DFT results

[HSE06 on r²SCAN+rVV10 geometries] rs-AlN with 8.33 cation% Gd, stress-free, one quasi-random Al44Gd4N48 cell (remark: the same calculation in r2SCAN+rVV10 missed its lab check): energy referenced to the wurtzite polymorph = 373.6 meV per formula unit
[DD-RSH-CAM] zinc-blende ZnSe in F-43m, Sn on Zn's site (remark: a charge may not be stable): E(2+/+) - E_VBM = 1.61 eV, E_CBM - E(2+/+) = 1.47 eV, E(+/0) - E_VBM = 1.82 eV, E_CBM - E(+/0) = 1.27 eV
[LC-ωPBE-D3(BJ)/SMD//B3LYP-D4 with no outer waters] aqueous complexation reaction [Ce(H₂O)₈]³⁺ + C₅H₇O₂⁻ = [Ce(C₅H₇O₂)(H₂O)₇]²⁺ + H₂O, ligand, in any protonation state: acetylacetonate (remark: the same calculation in ωB97M-V/SMD missed its lab check; the method's mean absolute error on like measurements is 8.8 log units): log10 of the association constant at 25 °C = 13.6
[r²SCAN+rVV10] a single Ru adatom on Pd(111) (remark: this method missed its lab check on metal adatoms; the slab's magnetism may be an artefact): adatom adsorption energy, E_ads = E(slab+atom) − E(slab) − E(atom) = -4.270 eV
[G0W0 from r²SCAN + r²SCAN+rVV10 relaxation energies] h-boron nitride in P6₃/mmc, palladium at the boron position (Pd_B) (remark: less sure for a partly filled d or f shell; the host's gap may be too narrow; not converged with the cell's size; not checked against measurements): E(+/0) - E_VBM = 1.63 eV
[transition-state theory on optB88-vdW//r²SCAN+rVV10] clean (0001) surface of ruthenium, HfCl4 adsorbed on a full inhibitor layer of (dimethylamino)trimethylsilane (bound by SiMe3(NMe2) → SiC5H14N* + ½ H2; 1.9 per nm²), 1.57 nm² cell (remark: not checked against measurements; it binds more strongly between the inhibitors; rates may be too high at low temperature; with estimated vibrations): log10 of the rate coefficient for molecular desorption in s⁻¹ at 150 °C = 11.7, log10 of the rate coefficient for molecular desorption in s⁻¹ at 250 °C = 12.6
[transition-state theory on HSE06-D3(BJ)//r²SCAN+rVV10] a-SiO₂ (4.1 OH/nm²), reaction O-H* + MoF6 → O-MoF5* + HF at a full inhibitor layer of trimethoxy(propyl)silane (bound by Si(nPr)(OMe)3 + H* → SiC5H13O2* + CH4O; 2.8 per nm²), 1.45 nm² cell, gas at 10 Pa (remark: not checked against measurements; one patch of a glass that a learned potential made; the slab has a lower form; with estimated vibrations): log10 of the net rate per site in s⁻¹ at 250 °C, for this reaction in the absence of competing ones = -21.8, log10 of the net rate per site in s⁻¹ at 400 °C, for this reaction in the absence of competing ones = -16.8, log10 of the net rate per site in s⁻¹ at 550 °C, for this reaction in the absence of competing ones = -13.5
[HSE06 ΔSCF on r²SCAN geometries] low-density a-InGaZnO₄ model with ρ = 5.53 g·cm⁻³, In atom (neighbours O at 2.05, 2.11, 2.16, 2.20, 2.23 and 2.37 Å; nearest metal Zn at 2.97 Å), defect-free, quenched sample 7 (remark: not checked against measurements; a learned potential made the glass): EB(In 3d) − ⟨EB(In 3d, defect-free film)⟩ = -0.09 eV
[r²SCAN] cubic cobalt disilicide in Fm3̄m, fluorite-type structure, in biaxial tension in (110), equal strains in the plane, free along its normal: min. phonon freq. (4% biaxial strain, small-supercell q-points, excl. Γ acoustic modes, imaginary if < 0) = 0.90 THz
[r²SCAN+rVV10//rev-vdW-DF2] AlH₃(N(CH₃)₃) on Al₃Sc(111) terminated by both Al and Sc (remark: the same calculation in rev-vdW-DF2 missed its lab check on binding energies; some starts fell apart, so it may be short-lived): adsorption free energy in the harmonic approximation at 200 °C and 10 Pa = -0.33 eV, adsorption free energy in the harmonic approximation at 300 °C and 10 Pa = -0.07 eV, adsorption free energy in the harmonic approximation at 400 °C and 10 Pa = 0.19 eV
[RPBE//rev-vdW-DF2] atomic C adsorbed on Si-terminated hexagonal MoSi2(10-11) (remark: the same calculation in rev-vdW-DF2 missed its lab check): formation energy w.r.t. CH₄(g) + H₂(g) = 1.94 eV
[optB88-vdW//rev-vdW-DF2] elementary step H₂O* + Cl* → HCl* + OH* on Ni/Si-terminated NiSi(111) (remark: the same calculation in rev-vdW-DF2 missed its lab check; the top lies below the separated reactants or products): E_act vs. separately adsorbed reactants = 0.40 eV